HSE06 on r2SCAN geometries gives a Zn atom (bonded to 4 O; 2.71 Å from the defect) at interstitial H (charge +1; as a hydroxyl; nearest metals Ga at 2.4 Å, In at 2.6 Å, Zn at 2.7 Å, Zn at 2.7 Å and Ga at 2.9 Å) in amorphous InGaZnO4 quenched at 3 K/ps (remark: such values missed their lab check; a learned potential made the glass) a quadrupole coupling C_Q of ⁶⁷Zn of 16.5 MHz.